tetragonal Si5C3Ge2 (space group I-4m2) by r2SCAN (remark: doubtful: the k-mesh, or the interpolation on it, may be too coarse) -> near-Fermi-level density of states (DOS, window half-width ≈ 0.2 eV) 0.151 states/eV per atom
fluorite-type PtSn2 (space group Fm-3m) by revPBE -> near-Fermi-level density of states (DOS, window half-width ≈ 0.2 eV) 0.365 states/eV per atom
tetragonal Pt-Co-Ni-Al compound PtCoNiAl (space group P4mm) by PW91 -> near-Fermi-level density of states (DOS, window half-width ≈ 0.2 eV) 1.045 states/eV per atom, mean magnitude of the group velocity on the Fermi surface 2.263 10⁵ m/s, spin polarization near E_F -46.24 %, maximum spin magnetic moment on a single atom 1.270 Bohr magnetons
tin molybdenum telluride (SnMoTe4), 2D slab by LDA -> near-Fermi-level density of states (DOS, window half-width ≈ 0.2 eV) 0.567 states/eV per atom